First-principles data

formula, space group, functional, result
Sc4ZnGaAl2, R-3m, r2SCAN meta-GGA, mean atoms-in-molecules (AIM) basin volume for Sc 12.5 Å³; mean atoms-in-molecules (AIM) basin volume for Zn 22.6 Å³; mean atoms-in-molecules (AIM) basin volume for Ga 26.1 Å³; mean atoms-in-molecules (AIM) basin volume for Al 26.3 Å³
AuGe₂Te₂, C2/c, r2SCAN+rVV10, mean atoms-in-molecules (AIM) basin volume for Au 24.4 Å³; mean atoms-in-molecules (AIM) basin volume for Ge 19.3 Å³; mean atoms-in-molecules (AIM) basin volume for Te 32.7 Å³
AgAlZr₂, I4/mmm, r2SCAN meta-GGA, mean atoms-in-molecules (AIM) basin volume for Zr 17.1 Å³; mean atoms-in-molecules (AIM) basin volume for Ag 23.4 Å³; mean atoms-in-molecules (AIM) basin volume for Al 20.6 Å³
AtSe₄W, P1̄, r2SCAN+rVV10, mean atoms-in-molecules (AIM) basin volume for W 13.4 Å³; mean atoms-in-molecules (AIM) basin volume for Se 27.1 Å³; mean atoms-in-molecules (AIM) basin volume for At 46.8 Å³